Simulation summary

W3S5Se, nanosheet, uniaxially strained by +0.75% along a shortest lattice vector
functional: r2SCAN
conduction-band effective mass: 0.30 mₑ